According to PBE, ordered AlP0.5As0.5 [R3m, No. 160] (in the unit cell of Al2PSb) has a ⟨dNN⟩ of 2.515 Å and a ⟨dNN⟩ (As site, 4-fold coordination) of 2.566 Å.